Computed values

When a random alloy of V0.25Ta0.75B2 in P6/mmm is calculated with r2SCAN meta-GGA, the ΔE_mix is 7.0 meV per atom, the regular-solution interaction parameter is 0.111 eV per shared site, the calculated density is 10.66 g/cm³ and the relative volume of mixing ΔV_mix/V_Vegard is 0.8 %. When interstitial H in Nb2O2(SO4)3 in Pna21 is calculated with HSE06 hybrid DFT, the E(0/+) - E_VBM is 3.70 eV, the donor ionization energy (0/+) is 1.05 eV, the acceptor ionization energy (-/0) is 3.90 eV and the E_CBM - E(-/0) is 0.85 eV. We ran HSE06 hybrid DFT on Se-site N (NSe) in calcium selenogallate in I422 and found that its E(-/+) - E_VBM is 0.63 eV and its E_CBM - E(-/+) is 2.00 eV. We ran HSE06 hybrid DFT on a random solid solution of ZnSnSbAs in I-42d and found that its theoretical electronic band gap E_g with SOC included is 0.28 eV and its theoretical bowing constant of the band gap is 0.93 eV.